Simulation summary

tetragonal Ba<sub>2</sub>HfO<sub>4</sub> in I4/mmm, partner: Al(001), face: (0 0 1)
functional: r2SCAN+rVV10
r2SCAN+rVV10 work of adhesion W<sub>ad</sub> with Al(001): 0.93 J m-2